Simulation summary

DFT (r2SCAN) gives an ultrathin sheet of Nb₂Sn₃S₁₀ in C2/m (1 layer) (remark: doubtful: it includes the strain energy of another functional's geometry) an E_form of -0.7 eV atom⁻¹.
HSEsol+SOC predicts that the (112̄0) face of RbLi₂InCl₆ in R3̄ (6.4 Å film) has an E_vac − E_CBM of 3.4 eV.
BEEF-vdW gives a neutral Au vacancy (site 1 of 3) in Ba₂Au₄ZnGe₃ in P4̄m2 (30-atom cell, from the pure elements) (remark: doubtful: it includes the strain energy of another functional's geometry) a defect formation energy of 0.7 eV.
DFT (r2SCAN) predicts that the (112̄0) face of ζ-V₄C₃ (5.8 Å film) has a surface formation energy of 3.4 J m⁻².
DFT-PBEsol predicts that the (010) face of AgTeI in C2/m (6.3 Å film) has a mean nearest-neighbour distance of 2.693 Å, a film thickness t from the outermost nuclear positions of 4.726 Å and a min. internuclear distance of 2.630 Å.
AM05 predicts that Cu at the Ag position in β-AgAlO₂ (1 in 8) has a calculated HOMO-LUMO gap of 0.087 eV.
Experiment gives bulk ZnBi2O6 (trirutile, P42/mnm) a band gap of 1.53 eV. hybrid DFT (HSE06) gives the (112̄0) face of ZnBi₂O₆ in P3̄1m (8.2 Å film) a calculated band gap of 2.2 eV.
Experimentally, Mg2SiO4 (forsterite, Pnma) has an optical gap of 7.5 eV (single crystal, onset of absorption, possibly excitonic, band gap may be higher, optical transmission). GW (G0W0 from r2SCAN) predicts that wadsleyite (Mg2SiO4) in Imma has a calculated widest DOS gap near the Fermi level EF of 7.894 eV and a calculated HOMO-LUMO gap of 7.894 eV.
DFT (LDA) predicts that CuAl₂Se₄ in I4̄2m (remark: doubtful: it includes the strain energy of another functional's geometry) has an E_form of -0.6 eV atom⁻¹.
DFT (r2SCAN) gives a neutral Pd vacancy (next to 5 Ga, 2 Ge and 6 Pd) in Pd4Ga3Ge in R3 (32-atom cell) an average outward displacement of the defect's nearest neighbors of -0.055 Å and a maximum host-atom displacement Δr_max of 0.147 Å.
DFT (r2SCAN) predicts that a neutral Fe antisite on the Ni site in Fe₂CoNi in Cm (36-atom cell) has an average outward displacement of the defect's nearest neighbors of 0.019 Å and a maximum host-atom displacement Δr_max of 0.081 Å.
DFT (r2SCAN) predicts that the (10-10) surface of SrAu2AgZn2 in P-3m1 (3.9 Å film) has a surface formation energy of 1.0 J m⁻².
DFT (r2SCAN) predicts that La₄Ni₃CO₇ in C2 (middle pair) has a density of states N(E) averaged over approximately EF ± 0.4 eV of 0.131 states/eV per atom, a spin polarization P close to the Fermi level of -12.79 %, a total spin moment per cell of 7.704 μ_B and a largest atomic spin magnetic moment of 0.922 μ_B.
DFT (r2SCAN) gives the (010) face of Ca₂O₂Cl₃ in C2/m (8.0 Å film) an E_vac − E_CBM of 6.2 eV.
DFT-PBEsol gives Mn at the Cu position (site 1 of 3) in Co₃AgCu₃ in P6₃mc (5.56% Mn) (remark: doubtful: differences from other cells or methods may come from unequal k-meshes, smearings or other settings) a total spin moment per cell of 31.9 μ_B.
DFT (r2SCAN) gives In5S7 in C2/m a volume per atom of 23 Å³/atom.